First-principles data

With r²SCAN ΔSCF, we obtain for a Si atom (bonded to 3 O at 1.61 to 1.67 Å and 1 Si at 2.41 Å; 1.5 Å from the defect's centre; 4.2 Å into the amorphous SiO2 from the electrode's outer plane) at an O vacancy (4.1 Å into the amorphous SiO2 from the electrode's outer plane) in a stack of amorphous HfO2 and amorphous SiO2 between TiN(001) electrodes with 1.7 more O per nm² (remark: atoms' shifts narrowly missed their lab check; one small model of the interface; the stack has a lower, rebuilt form; the oxide's binding energies are probably too high) a core-level Si 2p binding energy (from the Fermi level, calibrated to one measured line) of 103.25 eV.